First-principles data

cubic GaAs, Zn_{Ga}-Se_{As}, charge 0, atom: As with 1 Zn at 2.42 Å and 3 Ga at 2.43 to 2.44 Å, 2.4 Å from the defect
functional: r2SCAN
ground-state partial charge on arsenic from Bader analysis: -0.68 e
Δq_Bader(As) relative to the pristine bulk: -0.01 e